DFT results

DFT (LDA) predicts that SnSiC2 (P63mc) (uniaxial strain ∥ [11-20]: +1.5%, transverse dimensions constant) has a CBM effective mass of 0.36 m0.

DFT (PBEsol) predicts that Sc2SnHfO6 (R-3) (P = 3 GPa) has a CBM effective mass of 0.88 m0.

DFT (PBEsol) predicts that Sc2TaVO8 (I-4) ((001) biaxial strain, ε = +1.5%) (remark: doubtful) has a CBM effective mass of 3.40 m0.

PBE+D3 predicts that Na2Li2OSe (R3m) has a CBM effective mass of 0.31 m0.

DFT (r2SCAN) predicts that Zn4InGaO7 (P63/mmc) ((0001) biaxial strain, ε = -1.2%) has a CBM effective mass of 0.20 m0.

TPSS gives PbAl2HfO6 (R32) a CBM effective mass of 0.87 m0.

RPBE gives LiAuCo2O4 (C2/m) (remark: doubtful) a CBM effective mass of 0.66 m0.

DFT (PBE) gives ZnSnO3 (Pnma) (lattice fixed to that of CdSnO3) a CBM effective mass of 0.14 m0.

DFT (PBE) predicts that Hf3Si3N8 (P-6) has a CBM effective mass of 0.44 m0.

DFT (r2SCAN) predicts that Mg6CdZnO8 (C2/m) has a CBM effective mass of 0.37 m0.

rev-vdW-DF2 predicts that SnGeSe2 (Pmc21) ((001) biaxial strain, ε = +1%) (remark: doubtful) has a CBM effective mass of 0.26 m0.

DFT (LDA) gives Sc2InGaS6 (R3) (remark: doubtful) a CBM effective mass of 0.41 m0.

DFT (r2SCAN) predicts that PbSi4C5 (R3m) has a CBM effective mass of 0.37 m0.

DFT (PBE) gives arsenopyrite (FeAsS) a CBM effective mass of 2.78 m0.

DFT (PBE) predicts that Sc4InN5 (R-3m) has a CBM effective mass of 0.38 m0.

r2SCAN+rVV10 gives SnGeS4 (P-3m1) a CBM effective mass of 0.41 m0.